Calculated properties

GaAuMg2S4 [I-42m] was studied in r2SCAN, where its formation energy from the elements equals -1.07 eV atom⁻¹.
Ga5P4As [I-4m2] was studied in HSE06, where its calculated bandgap energy equals 2.19 eV. As measured, GaP0.8As0.2 (alloy, F-43m) has a band gap of 2.06 eV (polycrystal, indirect, photovoltaic and luminescence).
TiSnS2Se2 [P3m1] (under 2 GPa) was studied in r2SCAN+rVV10, where its calculated bandgap energy equals 0.22 eV.
Within LDA (VWN), Au3Cu [Pm-3m] (-3% uniaxial strain along [111]) is found to have a calculated bandgap energy of 0.00 eV. When unstrained Au3Cu (ordered L1_2, Pm-3m) is measured, the band gap is 0 eV (metallic, no gap).